crystal & symmetry & functional & result \\
\hline
Y2Fe3Al & R-3m, #166 & optPBE-vdW & density of states within about 0.4 eV of the Fermi energy 0.979 states/eV per atom; spin polarization P close to the Fermi level -23.05 %; maximum site-projected spin moment 1.510 Bohr magnetons \\
Nb8Zn2C4AsP & Imm2, #44 & PBEsol & average volume per atom 14.0 A^3/atom \\